Computed values

Formula	Space group	System	Method	e²qQ/h for ¹¹B [MHz]	∫(ρ↑ − ρ↓) dV over the atom's Voronoi cell [electrons]
h-BN	P63/mmc	N on B's site, at the measured lattice, charge +1, spin 1/2, about D3h symmetry, nucleus: B with 3 N at 1.44 to 1.45 Å, 4.41 Å from the atom with the most spin, mean of 6 alike	r²SCAN on HSE06 geometries	3.74	0.001